1. W3VS8 (Pmm2), +1.6% uniaxial strain along [100], other dimensions held: PBE+D3(BJ) mean distance to the nearest neighbour 2.383 Å, shortest distance from V to its first shell of neighbours 2.353 Å, longest distance from V to its first shell of neighbours 2.362 Å
2. CaLaAg$_{4}$Ge$_{4}$ (C2/m), keeping the CaLaCu$_{4}$Ge$_{4}$ lattice: PBE mean distance to the nearest neighbour 2.566 Å, mean distance from the Ag site to its 4 nearest neighbours 2.533 Å
3. ordered HgSe$_{0.5}$Te$_{0.5}$ (P3m1), +2.4% [11$\bar{2}$0] uniaxial strain, lateral dimensions fixed: PBEsol mean distance to the nearest neighbour 2.718 Å, shortest distance from Te to its first shell of neighbours 2.809 Å, longest distance from Te to its first shell of neighbours 2.850 Å
4. PbFCl-type SrFBr, shear strain of +1.8% between the [001] and [110] directions: PBEsol mean distance to the nearest neighbour 2.718 Å, shortest distance from F to its first shell of neighbours 2.488 Å, longest distance from F to its first shell of neighbours 2.502 Å
5. ordered Sn$_{0.125}$Si$_{0.875}$ (Cm), keeping the Si$_{7}$Ge lattice: PBEsol mean distance to the nearest neighbour 2.334 Å, mean distance from the Sn site to its 4 nearest neighbours 2.481 Å
6. LaScBr$_{4}$Cl$_{2}$ (Pm), +1.5% [001] uniaxial strain, lateral dimensions fixed: r2SCAN mean distance to the nearest neighbour 2.790 Å, shortest distance from La to its first shell of neighbours 2.807 Å, longest distance from La to its first shell of neighbours 3.591 Å
7. ordered HfSe$_{1.75}$Te$_{0.25}$ (Cm), keeping the Pt$_{4}$Se$_{7}$Te lattice: PBEsol mean distance to the nearest neighbour 2.590 Å, mean distance from the Hf site to its 6 nearest neighbours 2.616 Å
8. Sb$_{2}$S$_{3}$ (antimony trisulfide), freestanding sheet: PBE mean distance to the nearest neighbour 2.725 Å, height between the outermost atoms 6.511 Å, lattice constant a 3.921 Å, mean distance from the S site to its first shell of neighbours 2.793 Å
9. NaNdS$_{2}$ (R$\bar{3}$m), +1% biaxial strain parallel to (0001), zero out-of-plane strain: PBE mean distance to the nearest neighbour 2.884 Å, shortest distance from Nd to its first shell of neighbours 2.841 Å, longest distance from Nd to its first shell of neighbours 2.841 Å
10. Pb$_{3}$CdSeTe$_{3}$ (Amm2), shear strain of +3.6% between the [010] and [100] directions: PBEsol mean distance to the nearest neighbour 2.915 Å, shortest distance from Te to its first shell of neighbours 2.881 Å, longest distance from Te to its first shell of neighbours 3.393 Å
11. Na$_{6}$Cl$_{5}$I (Cmmm), +1.5% biaxial strain parallel to (001), zero out-of-plane strain: PBEsol mean distance to the nearest neighbour 2.826 Å, shortest distance from I to its first shell of neighbours 2.892 Å, longest distance from I to its first shell of neighbours 3.104 Å
12. RhCo$_{6}$Ni$_{5}$ (P3m1), +1.6% [0001] uniaxial strain, lateral dimensions fixed: PBE mean distance to the nearest neighbour 2.494 Å, shortest distance from Rh to its first shell of neighbours 2.531 Å, longest distance from Rh to its first shell of neighbours 2.657 Å
13. ordered In$_{0.5}$Ga$_{0.25}$Al$_{0.25}$As (Fmm2), keeping the In$_{2}$GaAlSb$_{4}$ lattice: PBE mean distance to the nearest neighbour 2.725 Å, mean distance from the As site to its 4 nearest neighbours 2.786 Å
14. SbB2N3 (Fmm2), on the lattice of AlB2N3: rev-vdW-DF2 mean distance to the nearest neighbour 1.496 Å, mean distance from the Sb site to its 3 nearest neighbours 2.092 Å
15. ScSb (scandium antimonide) (Fm$\bar{3}$m), keeping the ScBi lattice: PBE mean distance to the nearest neighbour 3.016 Å, mean distance from the Sb site to its 6 nearest neighbours 3.016 Å
16. Sn$_{4}$Ge$_{2}$Se$_{3}$Te$_{3}$ (P3m1), shear strain of +6.75% between the [0001] and [11$\bar{2}$0] directions: PBEsol mean distance to the nearest neighbour 2.833 Å, shortest distance from Te to its first shell of neighbours 2.817 Å, longest distance from Te to its first shell of neighbours 3.402 Å